Simulation summary

compound, space group, method, result
BaPt2S3, No. 92, r2SCAN, closest Pt–S contact distance 2.32 Å; closest Ba–S contact distance 3.08 Å
BiCuSnS4, Imma, r2SCAN, closest Cu–S contact distance 2.30 Å; closest Sn–S contact distance 2.58 Å; closest Bi–S contact distance 2.78 Å